monoclinic AgCNS, +4.5% shear, axes [010] and [100] / LDA / energy relative to the unstrained cell 2.655 meV/atom / shear stress 1.174 GPa